Calculations on lead at the indium position in BiInO2 [#166] (1 in 7) with PBEsol yield an average DOS within approximately ±0.4 eV of the Fermi level of 0.138 states/eV per atom.